Simulation summary

Y₃AlN₄ (No. 221); SevenNet-l3i5 (machine-learned potential); volume: 14 Å^3/atom
Sr2TiSnO6 (P4mm); DFT (PBEsol) (remark: doubtful: it includes the strain energy of another functional's geometry); heat of formation: -2.8 eV/atom
ordered Cd₀.₅Hg₀.₅Te (No. 160); DFT (PBEsol); relative energy vs. the P6̄m2 polymorph: -149.1 meV atom⁻¹
PdAuSn₈ (No. 21); LAK; volume: 27 Å^3/atom